Simulation summary

hybrid DFT (HSE06) run on Sr2N2Cl (C2/c, monoclinic), under biaxial strain of -1% in the (001) plane finished: DOS within ~0.2 eV of EF = 0.124 states/eV per atom, ΔE vs. the undeformed cell = 0.993 meV/atom, mean in-plane stress (negative in compression) = -0.965 GPa
DFT (PBEsol) run on Sc2Ir3Zn (P-3m1) finished: K0 = 194 GPa
DFT (r2SCAN) run on NiAs-type MgTe (P6_3/mmc, hexagonal), under biaxial strain of +0.5% in the (0001) plane finished: a = 4.229 angstrom, c lattice constant = 6.847 angstrom, density = 4.756 g cm⁻³, average nearest-neighbor distance = 2.982 angstrom, minimum first-shell distance around Mg = 2.982 angstrom, largest Mg–ligand distance in the first coordination shell = 2.982 angstrom [measured: unstrained MgTe (wurtzite, P63mc): density = 3.86 g/cm³ (calculated (X-ray) density)]
GAM run on Al5P2AsSb2 (I-4m2, tetragonal) finished: average volume per atom = 25 Å^3/atom
DFT (r2SCAN) run on V2Cu2C (R-3m, rhombohedral) finished: formation enthalpy = -0.2 eV per atom
SCAN+rVV10 run on TaRuIrCu (Pmmm, orthorhombic) finished: formation enthalpy = -0.3 eV per atom
rVV10 run on V4Si3GeS4 (I-42m, tetragonal) finished: lowest zone-center optical phonon frequency (negative if imaginary) = 101.9 cm-1
PET-MAD-S 1.6 (machine-learned potential) run on HfRuTe (F-43m, cubic) finished: longitudinal wave velocity of the polycrystalline aggregate = 4.394 km/s, transverse acoustic velocity vT in polycrystalline form = 2.172 km/s, elastic Debye temperature θD = 265.1 K
rMGGAC run on GaAlTe3 (R32, rhombohedral) finished: calculated energy band gap = 0.4 eV
rSCAN run on ZnIn (P6_3/mmc, hexagonal) finished: DOS within ~0.2 eV of EF = 0.294 states/eV per atom, average Fermi velocity = 12.52 10⁵ m/s
DFT (LDA) run on YAu5As (P4/mmm, tetragonal) finished: DOS within ~0.2 eV of EF = 0.425 states/eV per atom
HISS run on FePd2Cu (P4/mmm, tetragonal), -0.75% [001] uniaxial strain (remark: doubtful: it relaxed to a cell whose proportions differ from the given one's by over 8%) finished: average volume per atom = 14 Å^3/atom
r2SCAN+rVV10+SOC run on NbMoS2Se2 (P-6m2, hexagonal) finished: calculated energy band gap = 0.0 eV
DFT (r2SCAN) run on Hf6VMoSi4 (C2/m, monoclinic) (remark: doubtful: the average over energy may be far from the value at the Fermi level itself, and can even change the other way) finished: DOS within ~0.4 eV of EF = 0.608 states/eV per atom
PET-OMAD-S (machine-learned potential) run on Ga4AlN5 (I-4, tetragonal) finished: K0 = 183 GPa
DFT (r2SCAN) run on YVO4 (Cmcm, orthorhombic) finished: density = 3.784 g cm⁻³, average nearest-neighbor distance = 1.794 angstrom, a = 5.781 angstrom, lattice constant b = 8.639 angstrom, c lattice constant = 7.165 angstrom, average distance from the Y site to its 6 nearest neighbors = 2.278 angstrom [measured: YVO4 (I41/amd): density = 4.22 g/cm³ (298 K)]